{"compound": "TiIrSi2", "space_group": "P21/m, no. 11", "method": "PBE", "density of states within about 0.2 eV of the Fermi level [states/eV per atom]": 0.527}